{"compound": "bixbyite In2O3", "space_group": "Ia-3, #206", "system": "N-vacancy pair (NO–VO), overall spin moment 1 μB when the defect charge is +2, 0 μB when it is +1, metastable arrangement when it is +1", "method": "HISS + one-dimensional multiphonon theory with HSE06 coupling", "remark": "one charge is never the lowest (negative U); the host also self-traps holes; the repulsion is overstated; depends on where the coupling is taken; such values missed their lab check badly, and real capture can be far faster", "direct nonradiative multiphonon hole capture cross section at room temperature, initial charge state +1 [cm²]": 1.6e-21}